First-principles data

Formula  Case  Theory  Remark  Result
cubic In2O3  nearest-neighbor V_In–Mg_In pair, at In sites with 6 O neighbors (average 2.18 Å) and 6 O neighbors (average 2.19 Å), spin moment 0 μB in the -2 charge state and 1 μB in the -3 charge state, with the -2 charge state in a metastable structure  HSE06  one charge is never the lowest (negative U); a lower electronic state was found; the pair isn't bound at some charges; such values missed their lab check  relaxation energy in charge state -2, from the equilibrium geometry of charge state -3 2.50 eV
wurtzite AlN  nearest-neighbor Li_Al–Be_Al pair, charge -1, spin 1, about C1 symmetry, nucleus: Al with 4 N at 1.85 to 1.92 Å, 3.09 Å from the atom with the most spin  PBEsol on HSE06 geometries  the sign means little, as η is near 1  ²⁷Al nuclear quadrupole coupling constant (NQCC) 6.23 MHz